Calculated properties

- yttrium solute at the Σ11[1-10](113) symmetrical tilt grain boundary in face-centered cubic copper, substituting for Cu 1.2 Å from the boundary plane, one solute atom per 0.85 nm²: r2SCAN meta-GGA (remark: this method missed its lab check) impurity segregation energy with respect to the substitutional position in bulk Cu (negative = attractive) -0.54 eV